Calculated properties

We ran r2SCAN on MnFeS2 (#164) (remark: the magnetic order is undecided) and found that its magnetic moment per atom is 0.2 μB per atom.

We ran r²SCAN+U on BaMn2O3 (#71) and found that its magnetic moment per atom is 0.0 μB per atom.

When Cu5(AsO4)3 (#15) is calculated with r²SCAN+U, the magnetic moment per atom is 0.0 μB per atom.

We ran r2SCAN on PdGa (Pnma) and found that its magnetic moment per atom is 0.0 μB per atom.

When LaPtAl3 (#107) is calculated with r2SCAN, the magnetic moment per atom is 0.0 μB per atom.

We ran HSE06 on CdBe3Se4 (#31) and found that its magnetic moment per atom is 0.0 μB per atom.

We ran r2SCAN on weberite-type Ag2Te2O7 and found that its magnetic moment per atom is 0.0 μB per atom.

We ran r2SCAN on ScTi2B2N2 (#187) (remark: the magnetic order is undecided) and found that its magnetic moment per atom is 0.1 μB per atom.

We ran r2SCAN on Sn3Si2O(PO4)6 (#148) and found that its magnetic moment per atom is 0.0 μB per atom.

We ran r²SCAN+rVV10 on PdTe3 (#166) and found that its magnetic moment per atom is 0.0 μB per atom.

When Sr3LaCu2Al2O10 (#4) is calculated with r2SCAN, the magnetic moment per atom is 0.0 μB per atom.

When ZnGa2SiSb4 (#82) is calculated with r²SCAN+rVV10, the magnetic moment per atom is 0.0 μB per atom.

When Cs2SnBr2F4 (#139) is calculated with r2SCAN, the magnetic moment per atom is 0.0 μB per atom.

When PtO2 (#60) is calculated with r2SCAN, the magnetic moment per atom is 0.0 μB per atom.

When Ni4Ta2O9 (Pbcn) is calculated with r²SCAN+U, the magnetic moment per atom is 0.0 μB per atom.

When PdSnS4 (#166) is calculated with r²SCAN+rVV10, the magnetic moment per atom is 0.0 μB per atom.

We ran PBEsol on CaInSn (P63/mmc) and found that its magnetic moment per atom is 0.0 μB per atom.

When Zn2BeO3 (#44) is calculated with HSE06, the magnetic moment per atom is 0.0 μB per atom.

When CoAl(BO3)2 (#155) is calculated with r2SCAN, the magnetic moment per atom is 0.0 μB per atom.

When Y2Ir3Cu (#194) is calculated with r2SCAN, the magnetic moment per atom is 0.0 μB per atom.

We ran HSE06 on CuAlS2 (#4) and found that its magnetic moment per atom is 0.0 μB per atom.

We ran r2SCAN on PrCuIn (#189) (remark: 4f moments left out) and found that its magnetic moment per atom is 0.0 μB per atom.

When NaSbO2 (#29) is calculated with r²SCAN+rVV10, the magnetic moment per atom is 0.0 μB per atom.

We ran r²SCAN+U on V4Mo2O15 (C2/m) and found that its magnetic moment per atom is 0.0 μB per atom.